Calculated properties

Within r²SCAN, the (311) surface of ErPtSb [F-43m] (ending in half a plane of Er over Sb) is found to have a work function of 3.20 eV.
a LaAg$_2$(001) slab [Imma] (top layer La, then 2 Ag) was studied in r²SCAN, where its work function equals 2.65 eV.
Within r²SCAN, the (110) surface of rock-salt SnP [Fm-3m] (ending in half a plane of SnP over SnP) is found to have a work function of 4.44 eV.
a CsCl-type cobalt aluminide(111) slab (top layer Al, then Co) was studied in r²SCAN, where its work function equals 4.68 eV.